Computed values

Compound; Case; Functional; Remark; Piezo coefficient d33 [pm/V]; Piezo coefficient d31 [pm/V]; Piezo coefficient d15 [pm/V]; Clamped-film piezoelectric coefficient d33,f along c [pm/V]
wurtzite Al0.67Sc0.33N with substitutional Hf (4.17% of cations) and substitutional C (4.17% of anions); unstressed single-domain crystal, disorder represented by a single Al30Sc16Hf2C2N46 quasirandom cell; r²SCAN+rVV10; this method missed its lab check; 28.6; -9.9; -1.8; 14.85